crystal & space group & system & functional & ρ(300 K) [μΩ·cm] \\
\hline
orthorhombic Ge$_{3}$MoSiW & Amm2 & - & DFT (PBEsol) & 23 \\
tetragonal CuGaTa$_{4}$ & I422 & - & r2SCAN meta-GGA & 61 \\
orthorhombic Mo$_{2}$Nb & Cmmm & with the lattice vectors of WMo$_{2}$ & r2SCAN meta-GGA & 4 \\
Sc2ZrN3 & P-3m1 & - & r2SCAN meta-GGA & 18 \\
WNi2Au & P4/mmm & - & r2SCAN meta-GGA & 9 \\
CuAl5 & P4/mmm & - & DFT (PBEsol) & 4 \\
BaSi2 & P63/mmc & on the lattice of SrSi2 & r2SCAN meta-GGA & 26 \\
Sc4NS3 & Cmmm & on the lattice of Sc4BS3 & DFT (PBEsol) & 40 \\
tetragonal HfSbTi & P4/nmm & - & r2SCAN meta-GGA & 25 \\
hexagonal AsGaHf$_{4}$N$_{2}$ & P-6m2 & with the lattice vectors of Hf$_{4}$AuGaN$_{2}$ & DFT (PBEsol) & 41 \\
hexagonal AsC$_{2}$Hf$_{4}$Si & P-6m2 & - & r2SCAN meta-GGA & 33 \\
monoclinic Ag$_{3}$AuIn$_{2}$ & Pm & - & r2SCAN meta-GGA & 12 \\
TaMoN2 & P-6 & - & DFT (PBEsol) & 64 \\
CoNi3Si8 & Cmmm & - & r2SCAN meta-GGA & 7 \\
tetragonal InIr$_{2}$Sc$_{3}$ & P4/mmm & - & DFT (PBEsol) & 20 \\
hexagonal N$_{5}$Ta$_{4}$Ti & P-6m2 & - & DFT (PBEsol) & 29 \\